vacancy-ordered double perovskite rubidium hexabromoplatinate; r2SCAN; lowest zone-centre optic mode frequency (negative when imaginary) 24.13 1/cm
Al7As2Sb5 in R3m, No. 160; MACE-MPA-0+D3(BJ) (machine-learned potential); lowest zone-centre optic mode frequency (negative when imaginary) 30.10 1/cm
RbPN2 in Fd-3m, No. 227; MACE-MPA-0 (machine-learned potential); lowest zone-centre optic mode frequency (negative when imaginary) -104.1 1/cm
CdHgMg4S6 in P3m1, No. 156; PBEsol; lowest zone-centre optic mode frequency (negative when imaginary) 26.33 1/cm
PtCoNi2Si2 in P4mm, No. 99, using the PtPdNi2Si2 cell parameters; PET-OMat-S (machine-learned potential); lowest zone-centre optic mode frequency (negative when imaginary) 87.25 1/cm
Ir2Cu2Pd in R-3m; HSE06; lowest zone-centre optic mode frequency (negative when imaginary) 54.48 1/cm
Sc3Co6In2Ga in C2/m, No. 12; r2SCAN; lowest zone-centre optic mode frequency (negative when imaginary) 99.34 1/cm
AuMnO2 in C2/m, on the lattice of AgMnO2; MACE-MPA-0 (machine-learned potential); lowest zone-centre optic mode frequency (negative when imaginary) 110.2 1/cm
YIn6GaN8 in P3m1, No. 156; r2SCAN; lowest zone-centre optic mode frequency (negative when imaginary) 32.35 1/cm; directionally averaged lattice thermal conductivity κ_L at 300 K 35.03 W m-1 K-1; lattice thermal conductivity perpendicular to the c axis at 300 K 42.82 W m-1 K-1; c-axis κ_lat at 300 K 19.45 W m-1 K-1; isotopically pure lattice thermal conductivity κ_pure at 300 K, averaged over x, y and z 35.39 W m-1 K-1
In2Al5P7 in I-4m2, No. 119; PET-OMat-S+D3(BJ) (machine-learned potential); lowest zone-centre optic mode frequency (negative when imaginary) 51.34 1/cm; directionally averaged lattice thermal conductivity κ_L at 300 K 26.44 W m-1 K-1; lattice thermal conductivity perpendicular to the c axis at 300 K 34.07 W m-1 K-1; isotopically pure lattice thermal conductivity κ_pure at 300 K, averaged over x, y and z 26.48 W m-1 K-1
ordered Al0.25In0.25Ga0.5As0.75Sb0.25 in Amm2, No. 38; PET-MAD-S 1.6 (machine-learned potential); lowest zone-centre optic mode frequency (negative when imaginary) 39.85 1/cm
HfZr2 in P6/mmm, No. 191, biaxially strained by -0.5% in the (0001) plane; PBEsol; lowest zone-centre optic mode frequency (negative when imaginary) 87.43 1/cm
ScRhNiZn in F-43m, No. 216; PBEsol; lowest zone-centre optic mode frequency (negative when imaginary) 162.7 1/cm; EPC constant λ 0.313; electron mean free path (EMFP) at 300 K 9.973 nm
La2LuNi2 in Cmmm, No. 65; r2SCAN; lowest zone-centre optic mode frequency (negative when imaginary) 68.47 1/cm; EPC constant λ 0.580; electron mean free path (EMFP) at 300 K 3.057 nm
trirutile-type MgBi2O6, biaxially strained by -1% in the (001) plane; PBEsol (remark: doubtful); lowest zone-centre optic mode frequency (negative when imaginary) 59.83 1/cm
Heusler ScCu2In, biaxially strained by -2% in the (001) plane; r2SCAN; lowest zone-centre optic mode frequency (negative when imaginary) 118.4 1/cm